Simulation summary

At the PBE+D3(BJ) level, a neutral Ge vacancy in Pb3C2Ge (space group P3m1) (24-atom cell) shows an average DOS within approximately ±0.4 eV of the Fermi level of 0.284 states/eV per atom.

According to DFT-PBE, TiVO4 (space group Cmmm) has an average DOS within approximately ±0.4 eV of the Fermi level of 0.433 states/eV per atom, a spin polarization P close to the Fermi level of 92.81 % and a maximum local spin moment of 0.953 μ_B.